Calculated properties

| formula | space group | functional | result |
|---|---|---|---|
| SnGe3Se4 | Cm | GGA-PBEsol | lattice parameter a 11.38 Å; unit-cell edge length b 7.990 Å; unit-cell parameter c 4.038 Å; calculated density 5.904 g/cm3; average nearest-neighbor distance ⟨d_NN⟩ 2.698 Å; ∠(a, c) of the conventional cell 91.07 degrees |
| B4N2PAs | Imm2 | PBE+D3(BJ) | lattice parameter a 2.975 Å; unit-cell edge length b 13.19 Å; unit-cell parameter c 5.161 Å; calculated density 2.904 g/cm3; average nearest-neighbor distance ⟨d_NN⟩ 1.706 Å |